Calculated properties

DFT (PBEsol) predicts that Cs<sub>2</sub>Sn<sub>2</sub>Te<sub>5</sub>S [P1, no. 1] (remark: doubtful) has a mean high-frequency relative permittivity of 8.919 and a zero-frequency electronic refractive index (directional average) of 2.986.